MoN (#62), Fe_i center
functional: r²SCAN
remark: not checked against measurements; the perfect host can distort, which makes this less sure
Fe defect formation energy (reference: elemental bulk Fe): 4.36 eV

V_O + N near the interface of m-HfO2(001) on amorphous SiO2, 0.6 Å into the amorphous SiO2 from interface 1
functional: HSE
remark: one site in one model; shallow levels aren't counted; the defect moves or rebonds away from this site; includes a wider rearrangement of the stack; a more oxidized form may be more stable; its depth differs with its charge
favored charge state at E_F = E_V of monoclinic HfO2: 3 e
thermodynamically stable charge q with E_F at E_C of monoclinic HfO2: -1 e

2H-AlN, Si_Al-Ti_Al pair, charge 0, spin 1, about C1 symmetry, nucleus: Al with 4 N at 1.83 to 1.91 Å, 3.14 Å from the atom with the most spin
functional: r2SCAN on HSE06 geometries
remark: the isotropic part lacks core polarization
a_iso(²⁷Al): 8.18 MHz
²⁷Al dipolar hyperfine coupling b (A_∥ = a_iso + 2b): 0.64 MHz

the gas-phase abstraction Co(acac)2 + CH3 → Co(CH3C(O)CHC(CH2)O)(acac) + CH4, acac: acetylacetonate
functional: ωB97X-D3(BJ)
Δ_rS(298 K, 1 bar): -5.4 J/(mol K)
zero-point energy difference (products minus reactants): 5.0 kJ mol⁻¹

gas-phase EI fragmentation ReCl5 + e⁻ → [ReCl4]⁺ + Cl + 2e⁻
functional: CCSD(T)//ωB97X-D3(BJ)
remark: not checked against measurements
thermochemical threshold at 0 K: 10.89 eV

elementary step CH3CH(CH3)NC(CH2)NCH(CH3)CH3* → CH3CH(CH3)NC(CH)NCH(CH3)CH3* + H* at the Co/Si-terminated (110) surface of CoSi2
functional: RPBE//rev-vdW-DF2
intrinsic activation energy of the surface step, from the adsorbed reactant: 0.78 eV

amorphous In-Zn oxide (In:Zn = 1:1), O atom (bonded to 2 In and 1 Zn; to 3 In and 1 Zn without the defect; 2.92 Å from the defect) at an O vacancy holding two H (charge +2; as one H on metal and a hydroxyl; the missing O was bonded to 3 In; nearest metals In at 1.9 Å, In at 2.3 Å, In at 2.7 Å, Zn at 3.3 Å and Zn at 3.4 Å)
functional: LAK on r2SCAN geometries
remark: such values missed their lab check; a learned potential made the glass; includes a lasting rearrangement of the glass
electric quadrupole coupling constant C_Q of the O-17 nucleus: 4.90 MHz

bare Mo(110), band of the up-and-down vibration of H bonded to three Mo (mixed with the in-plane vibration of H bonded to three Mo; one mode per cell) at the reacting site after the step Me* → CH2* + H* (earlier: Me is adsorbed alone), 1.1 nm² cell
functional: rev-vdW-DF2
remark: not checked against measurements; the product may have lower forms
IR intensity per cell with the field normal to the surface: 0.9 km/mol

α-Ga2O3, Mg_Ga center, charge +1
functional: HSE
4th shortest Mg–O interatomic distance: 1.99 angstrom
bond-stretching force constant k between Mg and its 4th closest O atom: 4.9 eV/Å²
5th shortest Mg–O interatomic distance: 2.11 angstrom
bond-stretching force constant k between Mg and its 5th closest O atom: 2.1 eV/Å²
6th shortest Mg–O interatomic distance: 2.22 angstrom
bond-stretching force constant k between Mg and its 6th closest O atom: -0.3 eV/Å²

Be-substituted AlSb (F-43m, 3.12% Be occupancy on the Al site, 5.4×10²⁰ cm⁻³), periodic array of neutral dopants, at the undoped r2SCAN+rVV10 lattice, no spin-orbit coupling
functional: TASK on r2SCAN geometries
remark: not checked against measurements
depth of E_F below the valence-band edge for rigid undoped-host bands with the same hole count: 0.181 eV
density of states at the Fermi energy for a rigid-band model of the pristine host with equal hole density: 4.5e+21 per eV per cm³

reaction Rh(EtCp)(chd)(g) + 7 NH3(g) → Rh(s) + C6H6(g) + 7 HCN(g) + 25/2 H2(g), chd: 1,3-cyclohexadiene
functional: ωB97M-V with measured sublimation enthalpies
remark: this method missed its lab check
enthalpy of reaction at 298 K: 12.41 eV

h-BN (#194), Mg_B-Mg_B pair, at the measured lattice, charge -1, spin 1/2, about C1 symmetry, nucleus: N with 3 B at 1.41 to 1.48 Å, 2.42 Å from the atom with the most spin
functional: r2SCAN on HSE06 geometries
remark: this charge is never the stable one; in a test radical the isotropic part was over 25% off the all-electron value
¹⁴N Fermi contact hyperfine constant: 6.45 MHz
dipolar hyperfine coupling T of ¹⁴N (A∥ = A_iso + 2T): 1.70 MHz

oxygen-modified monolayer MoS2 with 5.7 O per nm², recoil ejection of SO3 from the surface, kick along the outward normal to the group SO3 as a whole with ligands that it shared with its neighbours, which has 1 S-Mo, 1 S-O and 1 O-Mo bonds to the surface and whose S lies 1.18 Å below the highest atom, 1.40 nm² cell at 0 K
functional: RPBE on r2SCAN geometries
remark: not checked against measurements
unrelaxed removal energy of neutral SO3 (all atoms fixed): 4.39 eV

amorphous In-Ga-O with In:Ga = 1:5, O atom (bonded to 3 Ga; 2.98 Å from the defect) at an O vacancy (charge +2; the missing O was bonded to 2 Ga; nearest metals Ga at 2.7 Å, Ga at 2.7 Å, Ga at 2.9 Å, Ga at 2.9 Å and Ga at 3.4 Å)
functional: HSE06 on r2SCAN geometries
remark: such values missed their lab check; a learned potential made the glass; includes a lasting rearrangement of the glass
electric quadrupole coupling constant C_Q of the O-17 nucleus: 5.94 MHz

MoSi2 (#139), chromium diffusing by the vacancy mechanism, on Mo's site, paired with a vacancy of Mo
functional: RPBE on r2SCAN geometries
remark: the same calculation in r2SCAN missed its lab check; may not be converged with the cell's size; an upper bound
activation energy for diffusion with a frozen-in vacancy concentration: 5.82 eV

α-Al2O3 (#167), Cr_Al center, charge +2, spin 1/2, about C1 symmetry, nucleus: O with 1 Cr at 1.78 Å and 3 Al at 1.92 to 2.16 Å, 1.78 Å from the atom with the most spin
functional: HSE
p contribution to the site's PAW-sphere spin magnetisation: -0.026 electrons

AlMo3 (#223), Na_Mo center
functional: PBEsol on r2SCAN geometries
remark: not checked against measurements
heat of solution of sodium (references: bulk Na and bulk Mo): 3.92 eV

additional F atom in a-Ta50Si20N30, in one cell, at the most stable site, with nearby atoms Ta 2.15, Ta 2.27, Ta 2.28, Ta 2.45 Å away, without zero-point energy
functional: r²SCAN
remark: not checked against measurements; a most stable site has a host atom moved to another place, and a lower one may have been missed; a learned potential made the glass
energy of solution per solute atom at the most favorable site with respect to gas-phase F2: -3.15 eV

missing O atom near the interface of amorphous Al2O3 with amorphous InGa3Zn2O8, 2.3 Å into the amorphous InGa3Zn2O8 from interface 2, total charge 0, reaction: the O vacancy + H2 → 2 H on its cations
functional: HISS
remark: one path at one site in one model; only one step of a longer route, starting from an intermediate; not checked against measurements
energy barrier from the initial state to the transition state: 0.54 eV
reverse activation energy: 1.63 eV
energy of the final state relative to the initial state: -1.10 eV

unfunctionalized GaN(10-10), ordered monolayer of the thiol C12H10S (R-SH → RS* + H*, R = biphenyl-4-yl, H* on a surface anion), 4.06 molecules per nm², 2 per cell
functional: BEEF-vdW on rev-vdW-DF2 geometries
remark: not checked against measurements
grafting energy per molecule from the vapour onto the ungrafted surface (favourable when negative): -2.90 eV

InP (#216), beryllium interstitial at the In-core 30-degree Shockley partial, Burgers vector 1/6⟨112⟩, line along ⟨110⟩, glide plane (111), core structure: glide set, with its core atoms paired along the line, one defect per 16.7 Å of line
functional: HSE06 on r2SCAN geometries
remark: the same calculation in r2SCAN missed its lab check in Si; the core shifts or is rebuilt, so it depends on the defects' spacing; includes the potential of a charged line, which depends on the cell
defect–dislocation binding energy for q = +2, positive for attraction: 1.07 eV

intermediate formed when AlF3 undergoes gas-phase ligand exchange with SnCl4 to yield AlClF2 and SnCl3F, singlet, with both the old and the new bonds
functional: ωB97M-V//ωB97X-D3(BJ)
remark: not checked against measurements
H_rel (298 K, separated reactants as zero): -70.7 kJ mol⁻¹

free-standing Hf0.5Zr0.5O2 slab (parent phase: polar orthorhombic Pca21, orientation: (101), cation layers: 8), polar axis c, Hf and Zr in alternate planes, with 1 × (O replaced by 2 Cl) on each face per 37 Å² cell
functional: r2SCAN+rVV10
remark: not checked against measurements; it may have no barrier to the lower form; only metastable
ECoN in cation layer 1 (numbered from the positive face of the polarization): 5.5
ECoN in cation layer 2 (numbered from the positive face of the polarization): 6.0
ECoN in cation layer 3 (numbered from the positive face of the polarization): 6.6
ECoN in cation layer 4 (numbered from the positive face of the polarization): 6.3
ECoN in cation layer 5 (numbered from the positive face of the polarization): 6.3
ECoN in cation layer 6 (numbered from the positive face of the polarization): 6.5

amorphous HfO2 with 6.7 F per nm², surface O atom (bonded to 3 Hf, and to B of the adsorbate; 2.7 Å below the adsorbate-free surface's top heavy atom) beside intact adsorbed BF3, coverage 0.84 per nm²
functional: HSE06 ΔSCF on r2SCAN+rVV10 geometries
remark: its lab check passed, but had no case like this; one small patch, and a learned potential made the glass; the surface is metastable, as it has a lower form
BE(O 1s) relative to E_vac of the surface prior to adsorption (single-line experimental calibration): 537.26 eV
ΔE_B(O 1s) relative to the substrate line: 1.64 eV